DFT results

gaseous SnHI3 (name: hydridotriiodotin) was studied in r²SCAN-D4//ωB97X-D3(BJ) (remark: not checked against measurements), where its vertical ionization energy equals 9.00 eV, its adiabatic ionization energy equals 9.00 eV and its adiabatic electron affinity equals 2.46 eV. Within DD-PBE0 on HSE06 geometries, the H_i-Fe_i complex in c-Si (charge +2, spin 3/2, about Cs symmetry, nucleus: Si with 4 Si at 2.35 to 2.39 Å and 1 Fe at 2.81 Å, 2.81 Å from the atom with the most spin) is found to have a net spin on the atom (in its Voronoi cell) of -0.006 electrons. Within a collision-limit estimate on PBE0-D3(BJ), the gas-phase reaction [BH2F]2 → 2 BH2F (remark: not checked against measurements) is found to have a log10 of an upper bound on the high-pressure rate constant in s⁻¹ (200 °C) of 9.0, a log10 of an upper bound on the high-pressure rate constant in s⁻¹ (300 °C) of 10.6 and a log10 of an upper bound on the high-pressure rate constant in s⁻¹ (400 °C) of 11.7. Within ωB97M-V//ωB97X-D3(BJ), the gas-phase ion-pair formation e⁻ + SiCl2(NCMe) → SiCl2⁻ + MeCN⁺ + e⁻ (NCMe: acetonitrile) (remark: not checked against measurements) is found to have a thermochemical threshold energy at 0 K of 11.19 eV.